{"formula": "clean Cu(111)", "case": "reaction HfCp(NMe2)3 → C11H22HfN3* + H* (by C-H scission; HfCp(NMe2)3 = (cyclopentadienyl)tris(dimethylamido)hafnium) at a full inhibitor layer of acetic acid (bound by AcOH → C2H3O2* + ½ H2; 6.7 per nm²), less one molecule per cell,, surface cell area 1.48 nm²", "xc": "r2SCAN+rVV10", "remark": "an unconfirmed saddle", "Bader charge of the reacting Cu atom at the transition state [e]": 0.10, "Bader charge of the reacting C atom at the transition state [e]": 0.51, "Bader charge of the reacting H atom at the transition state [e]": -0.23}